{"formula": "layered Li₂Ti₃O₇", "xc": "r2SCAN", "electron effective mass [m_e]": 2.60}
{"formula": "BaAu(SeO₃)₂", "sg": "C2/c", "xc": "r2SCAN", "C11 [GPa]": 26.7, "C12 [GPa]": 22.9, "C13 [GPa]": 20.0, "C22 [GPa]": 112, "C23 [GPa]": 65.1, "C33 [GPa]": 87.4}
{"formula": "Cs₂TiSnO₄", "sg": "Pmmn", "xc": "HSE06", "theoretical bandgap energy [eV]": 3.8}
{"formula": "Sr₂Pd₃Zn₄Al", "sg": "P4̄m2", "xc": "r2SCAN", "ħω_p (intraband, unscreened) [eV]": 5.00, "unscreened plasma energy (minimum over polarisation directions) [eV]": 4.21, "energy of the lowest-lying plasmon [eV]": 11.28, "−ε′/ε″ (633 nm)": 0.99, "solar-weighted absorptance of an optically thick sample [%]": 28, "visible transmittance T_vis at a film thickness of 10 nm [%]": 35}
{"formula": "MgMn₆O₁₂", "sg": "Cc", "xc": "r2SCAN+U", "effective mass of holes in the b direction [m_e]": 5.0, "m*h (2° off [101̄]) [m_e]": 12}
{"formula": "Ba₂TiSe₄", "sg": "P2₁/m", "xc": "r2SCAN with spin–orbit coupling", "hole-band spin splitting [meV]": 0.00, "spin-splitting parameter α of the valence band [eV Å]": 0.00, "spin-orbit-induced spin splitting in the conduction band [meV]": 0.00, "spin-splitting coefficient α for conduction electrons [eV Å]": 0.00}
{"formula": "Y₄Te₂SeS", "sg": "P2/m", "xc": "r2SCAN+rVV10", "DOS(EF) (with SOC) [per eV per atom]": 0.31}
{"formula": "Sc₃GaN", "sg": "Cmcm", "xc": "r2SCAN", "number of 3d electrons per scandium atom in filled states": 1.7, "band center ε_3d − EF of occupied Sc states [eV]": -1.96, "number of 4s electrons per gallium atom in filled states": 1.3, "band center ε_4s − EF of occupied Ga states [eV]": -6.31, "number of 4p electrons per gallium atom in filled states": 2.8, "band center ε_4p − EF of occupied Ga states [eV]": -1.71}
{"formula": "Hf₃AuN", "sg": "Cmcm", "xc": "r2SCAN", "worst-axis resistivity scaling figure of merit ρ0 × λ [×10⁻¹⁶ Ω m²]": 26.6}
{"formula": "BaIrF₆", "sg": "R3̄", "xc": "HSE06", "theoretical bandgap energy [eV]": 2.1}
{"formula": "ScHf₂Rh₃", "sg": "P4/mmm", "xc": "r2SCAN", "reflectivity for light of wavelength 450 nm [%]": 31, "reflectivity for light of wavelength 550 nm [%]": 36, "reflectivity for light of wavelength 633 nm [%]": 52, "reflectivity for light of wavelength 650 nm [%]": 54}
{"formula": "CoNb₂(P₂O₇)₃", "sg": "P2₁/c", "xc": "r2SCAN+U", "number of 3d electrons per cobalt atom in filled states": 7.1, "cobalt 3d band centre (filled states only, valence band top at zero) [eV]": -1.98, "number of 4d electrons per niobium atom in filled states": 2.5, "niobium 4d band centre (filled states only, valence band top at zero) [eV]": -6.36, "number of 3p electrons per phosphorus atom in filled states": 1.0, "phosphorus 3p band centre (filled states only, valence band top at zero) [eV]": -6.82}